Calculated properties

Within hybrid DFT (HSE06), Np3Rb2CsO12 (space group R-3m) is found to have a calculated least direct gap of 2.81 eV, a calculated band gap with spin-orbit coupling of 2.34 eV and a calculated least direct gap with spin-orbit coupling of 2.34 eV.